DFT results

TaGeSi(010) surface [Fdd2, #43], 8.7 Å slab / DFT-LDA / density of states within about 0.2 eV of the Fermi level 0.815 states/eV per atom
tetragonal WSi$_2$(110) surface [I4/mmm, #139], 11.3 Å slab / optB88-vdW / density of states within about 0.2 eV of the Fermi level 0.465 states/eV per atom
LuScSbBi(11$\bar{2}$0) surface [R3m, #160], 8.6 Å slab / PW91 / density of states within about 0.2 eV of the Fermi level 0.282 states/eV per atom
TiZrN [Cmmm, #65] / r²SCAN+SOC / density of states within about 0.2 eV of the Fermi level 0.484 states/eV per atom
moncheite (PtTe$_2$), (11$\bar{2}$0)-oriented surface, 10.1 Å slab / DFT (PBEsol) / density of states within about 0.2 eV of the Fermi level 0.424 states/eV per atom
Al$_3$Rh [P4/mmm, #123] / DFT-LDA / density of states within about 0.2 eV of the Fermi level 0.389 states/eV per atom / mean Fermi velocity 7.228 10⁵ m/s
IrNiGaBi [Pmn21], (100) surface, 5.9 Å film / DFT (PBEsol) / density of states within about 0.2 eV of the Fermi level 0.675 states/eV per atom
WMoSi4, (100) film, about 8 Å thick ({001} on the underlying tetragonal axes) / AM05 / density of states within about 0.2 eV of the Fermi level 0.521 states/eV per atom
CuCo$_9$(010) surface [Amm2, #38], 18.8 Å slab / DFT (PBE) / density of states within about 0.2 eV of the Fermi level 0.871 states/eV per atom / spin polarisation near the Fermi level -65.21 % / largest spin moment on one atom 1.930 μB
Co$_3$Si [P6$_3$/mmc, #194] / DFT (PBEsol) / density of states within about 0.2 eV of the Fermi level 1.421 states/eV per atom / spin polarisation near the Fermi level -60.16 % / largest spin moment on one atom 1.017 μB
Cu2TlSe2 [I4/mmm], (100) surface, 7.6 Å film / DFT (PBE) / density of states within about 0.2 eV of the Fermi level 0.542 states/eV per atom
Ru, (10$\bar{1}$0) surface slab, approximately 9 Å thick, with Pt on the outermost Ru sites / DFT (PBEsol) / density of states within about 0.2 eV of the Fermi level 1.369 states/eV per atom
Co6Pd [C2/m], (100) surface, 4.2 Å film / vdW-DF-C09 / density of states within about 0.2 eV of the Fermi level 1.095 states/eV per atom / spin polarisation near the Fermi level -71.50 % / largest spin moment on one atom 1.886 μB
Ti$_2$HfC$_3$ [P$\bar{3}$m1, #164] / revPBE / density of states within about 0.2 eV of the Fermi level 0.148 states/eV per atom
Zr3CN2 [P-3m1], (10-10) surface, 11.3 Å film / optB88-vdW / density of states within about 0.2 eV of the Fermi level 0.324 states/eV per atom
TaSi$_3$C$_2$Ge$_2$(11$\bar{2}$0) surface [P3m1, #156], 8.4 Å slab / DFT (PBEsol) / density of states within about 0.2 eV of the Fermi level 0.305 states/eV per atom
Mn$_2$LaSi$_2$(101) surface [I4/mmm, #139], 11.3 Å slab / DFT (PBE) / density of states within about 0.2 eV of the Fermi level 0.771 states/eV per atom / spin polarisation near the Fermi level -13.62 % / largest spin moment on one atom 2.793 μB
ZrN [P6$_3$/mmc, #194] / DFT (PBEsol) / density of states within about 0.2 eV of the Fermi level 0.263 states/eV per atom
NiPd(11$\bar{2}$0) surface [R$\bar{3}$m, #166], 6.6 Å slab / DFT (PBEsol) / density of states within about 0.2 eV of the Fermi level 1.615 states/eV per atom / spin polarisation near the Fermi level -75.82 % / largest spin moment on one atom 0.933 μB
PdCo(11$\bar{2}$0) surface [P$\bar{6}$m2, #187], 9.3 Å slab / DFT (PBE) / density of states within about 0.2 eV of the Fermi level 1.200 states/eV per atom / spin polarisation near the Fermi level -79.51 % / largest spin moment on one atom 2.018 μB
Sn$_2$CuAu(10$\bar{1}$0) surface [P$\bar{3}$m1, #164], 14.9 Å slab / DFT (PBE) / density of states within about 0.2 eV of the Fermi level 0.419 states/eV per atom
GeGa$_2$Te$_4$ [R3m, #160], two-dimensional structure, 2-layer slab / rVV10 / density of states within about 0.2 eV of the Fermi level 0.302 states/eV per atom
PtPdGe2 [Pmn21], (010) surface, 17.2 Å film / DFT (PBEsol) / density of states within about 0.2 eV of the Fermi level 0.386 states/eV per atom
Co2AgCu4 [C2/m] / DFT (PBE) / density of states within about 0.2 eV of the Fermi level 0.793 states/eV per atom / spin polarisation near the Fermi level -63.50 % / largest spin moment on one atom 1.669 μB
HfSnGe$_2$(11$\bar{2}$0) surface [R3m, #160], 17.4 Å slab / DFT (PBEsol) (remark: doubtful: the cells may differ in a second way, such as a distortion that only some of them made, so their differences needn't come from the stated change) / density of states within about 0.2 eV of the Fermi level 0.448 states/eV per atom
InCuAg$_2$(100) surface [I$\bar{4}$m2, #119], 4.0 Å slab / PBE+D3(BJ) (remark: doubtful) / density of states within about 0.2 eV of the Fermi level 0.330 states/eV per atom
TaSiC$_2$, (11$\bar{2}$0) surface slab, approximately 10 Å thick, indexed in the ordered unit cell, with Hf on the outermost Ta sites / revPBE / density of states within about 0.2 eV of the Fermi level 0.300 states/eV per atom
LiNb2O5 [Pmmn], (010) surface, 6.1 Å film / r2SCAN meta-GGA (remark: doubtful) / density of states within about 0.2 eV of the Fermi level 0.175 states/eV per atom
Cu, (111) surface slab, approximately 10 Å thick, with Ir on the outermost Cu sites / DFT (PBEsol) / density of states within about 0.2 eV of the Fermi level 0.793 states/eV per atom
Al$_2$Ti(010) surface [Cmmm, #65], 6.0 Å slab / DFT-LDA / density of states within about 0.2 eV of the Fermi level 0.420 states/eV per atom
FeCo(010) surface [P2$_1$/m, #11], 11.8 Å slab / DFT (PBEsol) / density of states within about 0.2 eV of the Fermi level 0.961 states/eV per atom / spin polarisation near the Fermi level -65.45 % / largest spin moment on one atom 2.727 μB
ZrTiN2 [P-6m2], (11-20) surface, 4.6 Å film / DFT (PBEsol) / density of states within about 0.2 eV of the Fermi level 0.676 states/eV per atom